Simulation summary

formula & space group & theory & formation energy [eV per atom] & lab value \\
\hline
monoclinic Cd$_{3}$(AsO$_{4}$)$_{2}$ & C2, no. 5 & DFT-r2SCAN & -1.40 & Cd3(AsO4)2 (phase not stated): formation enthalpy = -1934.3 kJ/mol (298.15 K) \\
U3B16 & Amm2 & DFT-PBE & -0.30 & - \\
CsAuUNTe & P4/nmm & DFT-r2SCAN & -1.17 & - \\
rhombohedral Sr$_{2}$PaP$_{2}$ & R$\bar{3}$m, no. 166 & DFT-PBE & -1.01 & - \\